B1 tantalum monocarbide(100) slab; RPBE (remark: on (100), O next to Ta, H to C); E_ads(dissociated H2O, adjacent fragments, RPBE): -0.11 eV